First-principles data

compound & functional & remark & result \\
\hline
dissociation of adsorbed CH2C(OH)CHCO into adsorbed CH2C(O)CHCO and H on Ru(0001) & harmonic transition-state theory on rev-vdW-DF2 & this method missed its lab check on barriers & log10 k_f(200 °C) in s⁻¹ 9.4; log10 k_f(300 °C) in s⁻¹ 10.0; log10 k_f(400 °C) in s⁻¹ 10.4; base-10 logarithm of the per-site reverse rate constant in s⁻¹ at 300 °C and unit coverages 4.4; log10 of the reactive uptake coefficient per gas-surface collision at T = 300 °C 0.0 \\
dissociation of adsorbed AlF3 into adsorbed AlF2 and F on Rh(211) & harmonic transition-state theory on RPBE//rev-vdW-DF2 & - & log10 k_f(200 °C) in s⁻¹ 6.1; log10 k_f(300 °C) in s⁻¹ 7.3; log10 k_f(400 °C) in s⁻¹ 8.2; base-10 logarithm of the per-site reverse rate constant in s⁻¹ at 300 °C and unit coverages 10.4; log10 of the reactive uptake coefficient per gas-surface collision at T = 300 °C -1.5 \\
PH3(ads) → PH2(ads) + H(ads) on Si-terminated IrSi(011) (axes b < a < c) & harmonic transition-state theory on optB88-vdW//rev-vdW-DF2 & the same calculation in rev-vdW-DF2 missed its lab check on barriers; the saddle has no imaginary mode on a rigid slab & log10 k_f(200 °C) in s⁻¹ 9.4; log10 k_f(300 °C) in s⁻¹ 10.0; log10 k_f(400 °C) in s⁻¹ 10.3; base-10 logarithm of the per-site reverse rate constant in s⁻¹ at 300 °C and unit coverages 5.4; log10 of the reactive uptake coefficient per gas-surface collision at T = 300 °C 0.0 \\
surface reaction cyclo[CH2CH2CH2CH2CH2CH2](ads) → cyclo[CH2CH2CH2CH2CH2CH](ads) + H(ads) on Mo(111) & harmonic transition-state theory on r²SCAN+rVV10//rev-vdW-DF2 & the same calculation in rev-vdW-DF2 missed its lab check on barriers & log10 k_f(200 °C) in s⁻¹ 7.9; log10 k_f(300 °C) in s⁻¹ 8.7; log10 k_f(400 °C) in s⁻¹ 9.3; base-10 logarithm of the per-site reverse rate constant in s⁻¹ at 300 °C and unit coverages 4.3; log10 of the reactive uptake coefficient per gas-surface collision at T = 300 °C -0.3 \\
step in which adsorbed Ir(CH2CHCH2)2 and adsorbed O react to give adsorbed Ir(CH2CHCH2) and adsorbed CH2CH(CH2)O on Ir(111) & harmonic transition-state theory on r²SCAN+rVV10//rev-vdW-DF2 & the same calculation in rev-vdW-DF2 missed its lab check on barriers; the barrier may be far too high, as the path may not begin at the reactant's lowest pose; only an estimate, as no saddle converged & log10 of the forward rate coefficient in s⁻¹ per surface site at 200 °C, for unit coverages of the reactants -8.4; log10 of the forward rate coefficient in s⁻¹ per surface site at 300 °C, for unit coverages of the reactants -4.7; log10 of the forward rate coefficient in s⁻¹ per surface site at 400 °C, for unit coverages of the reactants -2.0; base-10 logarithm of the per-site reverse rate constant in s⁻¹ at 300 °C and unit coverages -2.2 \\